r²SCAN + one-dimensional multiphonon theory with HSE06 coupling gives a tin dopant on a hafnium site (Sn_Hf) in hafnon (hafnium silicate) (net spin 0 μB at charge 0 and 1 μB at charge -1) (remark: one charge is never the lowest (negative U); from an extrapolated curve; such values missed their lab check badly, and real capture can be far faster) a direct multiphonon capture cross-section at 300 K (electron capture at charge 0) of 1.6e-15 cm².